LiNbN2 (R-3m), type: chalcopyrite; a second structure type; ΔV/V<sub>0</sub> (original phase → chalcopyrite): 26.0 %; DFT E<sub>g</sub>(chalcopyrite) − E<sub>g</sub>(original phase): 0.94 eV